Calculated properties

1. the gas-phase reaction TaF4(OtBu) → TaF4 + OtBu: PBE0-D3(BJ) (remark: not checked against measurements) bond-breaking enthalpy at 298 K 441.5 kJ/mol, reaction entropy ΔS_r (298 K, 1 bar) 181 J/(mol K)
2. gas-phase reaction Hf(NMe2)3(NEtMe) → Hf(NMe2)3 + NEtMe: ωB97M(2)//PBE0-D3(BJ) (remark: not checked against measurements) bond-breaking enthalpy at 298 K 400.9 kJ/mol